PBEsol+DMFT run on Nd2Rh2Al [Immm], at a pressure of 5 GPa finished: largest local d moment surviving at long times in the paramagnet = 0.042 μ_B, largest equal-time local magnetic moment of any d shell = 1.174 μ_B, quasiparticle mass enhancement = 1.031
PBEsol+DMFT run on FeNi5As [P4/mmm], at 2.5 GPa finished: largest local d moment surviving at long times in the paramagnet = 2.680 μ_B, largest equal-time local magnetic moment of any d shell = 2.853 μ_B